Calculated properties

Q: What does r2SCAN meta-GGA give for a (01-12)-oriented surface of Os2Re2ZrY (P3m1)?
A: The E_surf is 2.5 J m⁻².

Task: estimate the r2SCAN meta-GGA result for a (100)-oriented surface of Ta2LaNaO7 (P4122).
Answer: E_surf 1.3 J m⁻²

Q: What does r2SCAN meta-GGA give for a (001)-oriented surface of MoTaZr4C2N2 (Pmma)?
A: The E_surf is 1.3 J m⁻².

Task: estimate the r2SCAN meta-GGA result for a (010)-oriented surface of Sn7TiO16 (Immm).
Answer: E_surf 1.2 J m⁻²

Q: What does r²SCAN+D4 give for the (10-10) surface of Nb2S5 (P321) (remark: perhaps lowered by a distortion)?
A: The E_surf is 0.2 J m⁻².

Q: What does r2SCAN meta-GGA give for a (211)-oriented surface of Ni4MgCa (F-43m)?
A: The E_surf is 1.6 J m⁻².

Task: estimate the r2SCAN meta-GGA result for a (10-2)-oriented surface of Ni2Zr7As8 (Pm) (no spin).
Answer: E_surf 1.1 J m⁻²

Q: What does r2SCAN meta-GGA give for a (10-11)-oriented surface of lithium iron dioxide (P63mc)?
A: The E_surf is 1.0 J m⁻².

Task: estimate the DFT (PBEsol) result for a (11-20)-oriented surface of Cu4S3 (R-3m).
Answer: E_surf 0.3 J m⁻²

Task: estimate the r2SCAN meta-GGA result for a (001)-oriented surface of Co5Fe3 (Cmmm).
Answer: E_surf 2.5 J m⁻²

Task: estimate the r2SCAN meta-GGA result for a (211)-oriented surface of cubic potassium bismuthate (Pn-3) (remark: perhaps lowered by a distortion).
Answer: E_surf 0.7 J m⁻²

Q: What does r2SCAN meta-GGA give for a (102)-oriented surface of Mn5SiB2 (I4/mcm)?
A: The E_surf is 2.3 J m⁻².